Computed values

When V13S24 in R-3 is calculated with r²SCAN, with faces that a learned potential relaxed and DFT didn't, the energy of formation of a 5 nm nanocrystal based on surface slabs optimised with an ML potential instead of DFT is -0.986 eV atom⁻¹.